{"formula": "MnIr3Al2", "sg": "P-3m1", "xc": "r2SCAN", "formation energy per atom [eV per atom]": -0.87}
{"formula": "KCdPaCl6 (potassium cadmium protactinium chloride)", "sg": "P-31c, trigonal", "xc": "r2SCAN+rVV10", "formation energy per atom [eV per atom]": -1.89}
{"formula": "CaRh2Sb2 (calcium rhodium antimonide)", "sg": "C2/m, monoclinic", "xc": "r2SCAN", "formation energy per atom [eV per atom]": -0.73}
{"formula": "CaPb3I2Br6", "sg": "C2/m, monoclinic", "xc": "r2SCAN+rVV10", "formation energy per atom [eV per atom]": -1.24}
{"formula": "MgMnSe2", "sg": "P4/mmm", "xc": "r2SCAN", "formation energy per atom [eV per atom]": -1.18}
{"formula": "LiHg2AlS4 (lithium mercury aluminum sulfide)", "sg": "I-4, tetragonal", "xc": "r2SCAN", "formation energy per atom [eV per atom]": -0.84}
{"formula": "Ti2MnRh2CuGa2", "sg": "P-4m2", "xc": "r2SCAN", "formation energy per atom [eV per atom]": -0.59}
{"formula": "Tb2ZrSe5 (terbium zirconium selenide)", "sg": "Pnma, orthorhombic", "xc": "r2SCAN", "formation energy per atom [eV per atom]": -1.94}
{"formula": "Ba3Sn2As4 (barium tin arsenide)", "sg": "C2/c, monoclinic", "xc": "r2SCAN+rVV10", "formation energy per atom [eV per atom]": -1.00}
{"formula": "C15H12N2O4S", "sg": "P-1", "xc": "r2SCAN+rVV10", "formation energy per atom [eV per atom]": -0.12}
{"formula": "Cs2RbAg3Sb2", "sg": "R-3m", "xc": "r2SCAN+rVV10", "formation energy per atom [eV per atom]": -0.39}
{"formula": "intermetallic YPd2Sn4", "sg": "Pnma, orthorhombic", "xc": "r2SCAN", "formation energy per atom [eV per atom]": -0.52}
{"formula": "K6CoSe4", "sg": "P63mc", "xc": "r2SCAN+rVV10", "formation energy per atom [eV per atom]": -1.16}
{"formula": "intermetallic Sc2Ni15Ir2", "sg": "R-3m, rhombohedral", "xc": "r2SCAN", "formation energy per atom [eV per atom]": -0.16}
{"formula": "intermetallic Mn2Rh", "sg": "Cmcm, orthorhombic", "xc": "r2SCAN", "formation energy per atom [eV per atom]": -0.39}
{"formula": "Cu2IrCl8 (copper iridium chloride)", "sg": "P-1, triclinic", "xc": "r2SCAN+rVV10", "formation energy per atom [eV per atom]": -0.72}
{"formula": "intermetallic Fe7Co", "sg": "I4/mmm, tetragonal", "xc": "r2SCAN", "formation energy per atom [eV per atom]": -0.06}
{"formula": "intermetallic La3Pt2Cu4", "sg": "C2/m, monoclinic", "xc": "r2SCAN", "formation energy per atom [eV per atom]": -0.61}
{"formula": "RaLa2PdO5 (radium lanthanum palladium oxide)", "sg": "P4/mbm, tetragonal", "xc": "r2SCAN", "formation energy per atom [eV per atom]": -2.87}
{"formula": "intermetallic Mg16AgAl12", "sg": "Cm, monoclinic", "xc": "r2SCAN", "formation energy per atom [eV per atom]": -0.03}
{"formula": "Ag5Sn2Se7 (silver tin selenide)", "sg": "C2, monoclinic", "xc": "r2SCAN+rVV10", "formation energy per atom [eV per atom]": -0.23}
{"formula": "V2Re", "sg": "I4/mmm", "xc": "r2SCAN", "formation energy per atom [eV per atom]": -0.39}
{"formula": "intermetallic MnNi3", "sg": "I4/mmm, tetragonal", "xc": "r2SCAN", "formation energy per atom [eV per atom]": -0.17}
{"formula": "Mg5Ti13O30 (magnesium titanium oxide)", "sg": "Cm, monoclinic", "xc": "r2SCAN+U", "formation energy per atom [eV per atom]": -3.26}
{"formula": "Mg8Pt6Sb (magnesium platinum antimonide)", "sg": "R-3, rhombohedral", "xc": "r2SCAN", "formation energy per atom [eV per atom]": -0.72}
{"formula": "Ca2TiIr4Ge3 (calcium titanium iridium germanide)", "sg": "P-4m2, tetragonal", "xc": "r2SCAN", "formation energy per atom [eV per atom]": -0.78}
{"formula": "LaCu5Si3 (lanthanum copper silicide)", "sg": "Cmcm, orthorhombic", "xc": "r2SCAN", "formation energy per atom [eV per atom]": -0.35}
{"formula": "Rb2HPO3", "sg": "Pnma, orthorhombic", "xc": "r2SCAN", "formation energy per atom [eV per atom]": -2.03}
{"formula": "LaAgAl2Si (lanthanum silver aluminum silicide)", "sg": "Imm2, orthorhombic", "xc": "r2SCAN", "formation energy per atom [eV per atom]": -0.46}
{"formula": "intermetallic CaAg2Sn", "sg": "Pmmn, orthorhombic", "xc": "r2SCAN", "formation energy per atom [eV per atom]": -0.35}
{"formula": "Zr2FeGa8", "sg": "P4/mmm", "xc": "r2SCAN", "formation energy per atom [eV per atom]": -0.39}
{"formula": "intermetallic Nb2VW3Mo6", "sg": "Immm, orthorhombic", "xc": "r2SCAN", "formation energy per atom [eV per atom]": -0.07}